First-principles data

At the r2SCAN level, cleavage through a sheet of Ni on Ru sites in the (0001) plane of Ru (P63/mmc) (3.95 Ni per nm² or 1 per 4 primitive cells of the plane, neutral cell, cut between atomic planes 2.13 Å apart, with Ni in the crystal before cleaving) shows a Bader charge of Ni of 0.02 e, a shortest Ni-Ru distance of 2.618 Å and an expansion normal to the sheet of -0.10 Å. At the r2SCAN level, an extra Ni atom in amorphous TiO2 (charge +2, mean over cells) (remark: a learned potential made the glass) shows a Bader charge of Ni (at the start of migration) of 1.33 e, a net spin moment (at the start of migration) of 2 μB, a distance from Ni to its nearest atom (at the start of migration) of 1.97 Å and a strain energy of the glass (at the start of migration) of 1.73 eV. At the r2SCAN level, an extra Ni atom in amorphous Y2O3 (charge +2, mean over cells' lowest sites) (remark: a learned potential made the glass) shows a Bader charge of Ni of 1.03 e and a net spin moment of 1 μB. At the r2SCAN level, interstitially incorporated Ni in amorphous La$_{2}$O$_{3}$ (q = +2, mean over supercells) (remark: a learned potential made the glass) shows a Bader charge of Ni (at the transition state of migration) of 1.03 e, a net spin moment (at the transition state of migration) of 1.3 μB, a distance from Ni to its nearest atom (at the transition state of migration) of 1.81 Å and a strain energy of the glass (at the transition state of migration) of 3.36 eV. According to r2SCAN on r2SCAN+rVV10 geometries, a surface Ni atom (bonded to H and 9 Ni, and to S of the adsorbate; 0.1 Å above the adsorbate-free surface's top heavy atom) beside reacted EtSH (split into C2H5S (on Ni) and H (on Ni)) on bare Ni(111) (coverage 1.20 per nm²) (remark: other products may be lower) has a Bader charge of Ni (ground state) of 0.13 e, a Bader charge of Ni (with the core hole, counting its charge) of 0.29 e, a local spin moment of Ni (ground state) of 0.45 μB and a local spin moment of Ni (with the core hole) of -0.01 μB.